{"formula": "Ta5W3C8", "sg": "R-3m", "xc": "MACE-MPA-0 (machine-learned potential)", "mean atomic volume [Å³/atom]": 10.9}
{"formula": "orthorhombic PbSnSSe", "sg": "No. 38", "xc": "DFT (LDA)", "formation energy per atom [eV per atom]": -0.46}
{"formula": "monoclinic SnGeSe4", "sg": "No. 10", "case": "-1.5% isotropic strain within the (100) plane", "xc": "PBE+D3(BJ)", "largest Ge–ligand distance in the first coordination shell [Å]": 2.589, "strain along the (100) plane normal [%]": 2.024}
{"formula": "W3MoSe8", "sg": "Pm", "xc": "DFT-r2SCAN", "remark": "doubtful: it includes the strain energy of another functional's geometry", "formation energy per atom [eV per atom]": -0.53}
{"formula": "RuNi2Pb", "sg": "Fm-3m", "xc": "DFT-PBEsol", "remark": "without LO-TO splitting", "highest optical phonon frequency at Γ [1/cm]": 178}
{"formula": "orthorhombic Ni3AgAl4", "sg": "No. 65", "xc": "DFT-PBEsol", "formation energy per atom [eV per atom]": -0.51}
{"formula": "monoclinic Ga3AsP2O12", "sg": "No. 5", "case": "+0.8% isotropic strain within the (100) plane", "xc": "HSE06@PBE", "calculated band gap [eV]": 5.91}
{"formula": "tetragonal MoRu", "sg": "No. 123", "xc": "MACE-MPA-0 (machine-learned potential)", "formation energy per atom [eV per atom]": 0.06}